{"compound": "one Rh interstitial in carbon-doped oxide (SiCOH) with one in four bridges being CH2", "system": "EF at midgap", "method": "r2SCAN+rVV10 on r2SCAN geometries", "remark": "not checked against measurements; the glass is a bond-switching model", "most stable charge state [e]": 0.00}